Simulation summary

compound; symmetry; system; method; remark; result
aqueous-phase B–O bond scission by HF2⁻ in the borosilicate glass model cluster [B(OH)F2-OSiH3]⁻; -; microsolvated by 3 additional H2O, c(etchant) = 1 mol/L, dissociative path; ωB97M-V/SMD//B3LYP-D4; "this method missed its lab check; continuum solvation is poor at so high a charge; rough, as its top isn't a saddle"; "gas-phase electronic energy component of the Gibbs free energy of activation at 25 °C 257.5 kJ mol⁻¹; continuum solvation contribution to the Gibbs energy of activation at 25 °C -215.5 kJ mol⁻¹; zero-point energy contribution to the Gibbs free energy of activation at 25 °C 2.6 kJ mol⁻¹; thermal enthalpy contribution to the Gibbs free energy of activation at 25 °C 5.6 kJ mol⁻¹; activation entropy term −TΔS‡ at 25 °C 36.2 kJ mol⁻¹"
Hf dopant on the Zr site at the 180° (100) domain wall in orthorhombic Pca2_1 Hf0.5Zr0.5O2; -; with the tetragonal pattern reversed and the polar layers in register, cations ordered in planes that alternate along c, charge 0, defect at (0.5, 0, 0.5) of the non-polar parent's cell, one defect per 51 Å² of wall; LDA on r²SCAN+rVV10 geometries; not checked against measurements; "trapping energy of the defect at the domain wall, positive if attractive 0.002 eV; abs(ΔE) between the two domains 0.002 eV"
an isolated pair of neutral F and Hg atoms; -; lowest electronic state found, the interaction energy over the bare nuclei's repulsion; scalar-relativistic r²SCAN; not checked against measurements; "screening function of the repulsive pair potential at 0.6 Å 0.0353; screening function of the repulsive pair potential at 0.7 Å 0.0239; screening function of the repulsive pair potential at 0.8 Å 0.0164; screening function of the repulsive pair potential at 0.9 Å 0.0114; screening function of the repulsive pair potential at 1 Å 0.00785; screening function of the repulsive pair potential at 1.1 Å 0.00533"
rock salt AlN with Mg on 4.17% of the cation sites and Sn on 4.17% of the cation sites; -; stress-free, one quasi-random Al44Mg2Sn2N48 cell; DFT (LDA); not checked against measurements; a lattice parameter 4.051 Å
α-quartz SiO2; P3221; B on Si's site next to P on Si's site, in its lowest form at each charge; DD-r²SCAN; not checked against measurements; "minimum principal component of the elastic dipole tensor for q = 0 (positive = expansive) -6.9 eV; intermediate principal elastic dipole component, charge 0 (sign convention: positive = expansive) -4.4 eV; largest principal value of the elastic dipole tensor in charge state 0 (positive for lattice expansion) 0.9 eV"
clean Cu(111); -; I atom (bonded to 3 Cu of the surface) of reacted HI (split into I (on Cu) and H (on Cu)), adsorbate coverage of 1.14 per nm²; r²SCAN+rVV10; other products may be lower; "I(adsorbate)-Cu(surface) bond distance 2.65 Å; height relative to the topmost heavy atom of the surface before adsorption 2.2 Å"
Pca2_1 Hf0.5Zr0.5O2 (010) slab in vacuum (6 cation layers); -; polar axis: c, cation order: alternating Hf/Zr planes, biaxial strain: -3%, adsorbates: none; r²SCAN+rVV10; not checked against measurements; "effective coordination number in cation layer 1 from the surface, averaged over both faces 5.0; effective coordination number in cation layer 2 from the surface, averaged over both faces 5.9; effective coordination number in cation layer 3 from the surface, averaged over both faces 6.9"
(001)-oriented monoclinic HfO2 on amorphous SiO2; -; "O atom (bonded to 4 Hf at 2.11 to 2.52 Å; 2.5 Å from the defect's centre; 2.6 Å into the monoclinic HfO2 from the interface) at an O vacancy (charge 0; 1.5 Å into the monoclinic HfO2 from the interface) in a stack"; PBEsol ΔSCF on HSE06 geometries; "atoms' shifts narrowly missed their lab check; one small model of the interface"; "shift in the oxygen 1s binding energy from its average in the interior of the monoclinic HfO2 in the structure without the defect 0.28 eV; initial-state contribution to the O 1s core-level shift relative to the average line inside defect-free monoclinic HfO2 0.42 eV; O 1s ΔBE, final-state part (ref. mean line inside defect-free m-HfO2) -0.14 eV"
c-In2O3; -; V_In, charge -2, spin 1/2, on the In site with 6 O at a mean 2.19 Å, about C1 symmetry, nucleus: O with 3 In at 2.09 to 2.15 Å, 3.04 Å from the atom with the most spin; r²SCAN on HSE06 geometries; this charge is never the stable one; "¹⁷O CQ 1.90 MHz; spin density integrated over the atom's Voronoi cell 0.103 electrons"
a Ga dangling bond (backed by two As and one O) near the interface of Al2O3 on Ga-terminated GaAs(001); -; 0.8 Å into the GaAs from interface 1, the upper cation-terminated (001) face of GaAs against Al2O3, total charge 0, reaction: Ga-H → H in one of that atom's back bonds; DFT (r2SCAN); "one path at one site in one model; not checked against measurements"; "forward activation energy 1.78 eV; reverse barrier 0.28 eV; ΔE = E_final − E_initial 1.49 eV"
reaction Al(dmap)(CH3)2* → Al(CH3)2* + dmap* on Al/Ni-terminated NiAl(110); -; dmap: 1-dimethylamino-2-propoxide; harmonic transition-state theory on RPBE//rev-vdW-DF2; "DFT didn't follow the whole path; the reactant is unbound in this method, so this means little"; "lg(k_fwd/s⁻¹) at 200 °C 2.8; lg(k_fwd/s⁻¹) at 300 °C 4.8; lg(k_fwd/s⁻¹) at 400 °C 6.2"
bcc Mo(100) roughened by a half-monolayer strip of its own atoms between two straight steps; -; steps about 12.6 Å apart, 79 Å² surface cell; r²SCAN + Boltzmann transport; "this method missed its lab check; the bare face reconstructs in a wider cell"; "diffuse scattering fraction 1 - p (0 for specular scattering) 0.790; (ρ_film − ρ0)·t/2 for a thick film with two identical surfaces, averaged over current directions 10.10 μΩ cm nm; surface-induced resistivity increment times thickness, Δρs·d, per surface (thick film, step-parallel transport along [001]) 9.83 μΩ cm nm; Δρ⊥·t per surface in the large-thickness limit (current across the steps, along [010]) 10.37 μΩ cm nm"